| formula | case | functional | remark | result |
|---|---|---|---|---|
| O-covered Ir(111) (0.25 ML, fcc sites, 2×2) | Cl atom (bonded to Sn; one of 2 alike) of intact adsorbed SnCl4, adsorbate coverage of 0.98 per nm² | r2SCAN ΔSCF on r2SCAN+rVV10 geometries | its lab check passed, but had no case like this; at best metastable, as a reacted form is lower | core-level Cl 2p3/2 binding energy (from the Fermi level, calibrated to one measured line) 197.75 eV |
| hydroxylated monoclinic HfO2(-111), with 2.3 terminal OH and 2.3 bridging OH per nm² | N atom (in C16H40N4Ta; bonded to H, 2 C and Ta; donating an H bond to O) of reacted Ta(NtBu)(NEt2)3 (turned into C16H40N4Ta (with H from the slab, on O)), coverage 0.57 per nm² | r2SCAN ΔSCF on r2SCAN+rVV10 geometries | not checked against measurements; other products may be lower | core-level N 1s binding-energy shift (relative to N bonded to 2 C and Ta in gaseous Ta(NtBu)(NEt2)3) 1.59 eV; initial-state part of the N 1s shift (relative to N bonded to 2 C and Ta in gaseous Ta(NtBu)(NEt2)3) 2.00 eV; final-state (screening) part of the N 1s shift (relative to N bonded to 2 C and Ta in gaseous Ta(NtBu)(NEt2)3) -0.41 eV |